- CdSn2O3 [C2/m], (100) surface, 4.6 Å film: PBE surface energy 0.57 J/m2
- (11-20) CuAgLi4Sb2 surface [R3m], t_film = 9.2 Å: r²SCAN+D4 surface energy 0.62 J/m2
- (1 0 1) NiCo2Si6 surface [I4/mmm], t_film = 14.8 Å: PBE surface energy 1.57 J/m2
- (11-20) AlGaPSb surface [R3m], t_film = 6.2 Å: PET-MAD-S 1.6+D3(BJ) (machine-learned potential) surface energy 0.84 J/m2